Crystal & Symmetry & Case & Functional & Remark & Work function φ [eV] \\
\hline
Ti3Cu & P4/mmm, tetragonal & (110)-oriented surface, 8.1 Å film & DFT (r2SCAN) & - & 4.00 \\
V2Fe3Al & - & (101) film, about 11 Å thick ({310} on the underlying cubic axes), with Cu for the outermost Fe & DFT-PBEsol & - & 4.13 \\
Mg2CuAl & - & (0001) film, about 13 Å thick (on the ordered crystal's own axes), with Cd for the outermost Mg & DFT (LDA) & doubtful: the cell isn't fully relaxed & 3.97 \\
Fe3CoNi & P4mm, tetragonal & (110)-oriented surface, 5.2 Å film & hybrid DFT (HSE06) & doubtful & 4.45 \\
VMo4 & C2/m, monoclinic & (100)-oriented surface, 18.9 Å film & r2SCAN+SOC & - & 4.11 \\
Ge3C & - & (11-20) film, about 7 Å thick ({110} on the underlying cubic axes) & optPBE-vdW & - & 4.61 \\
Ag7Cu2 & C2/m & (100) surface, 4.3 Å film & DFT-PBEsol & - & 4.55 \\
Sc3Pd2In3 & P-62m & (10-10) surface, 19.2 Å film & DFT (r2SCAN) & - & 3.61 \\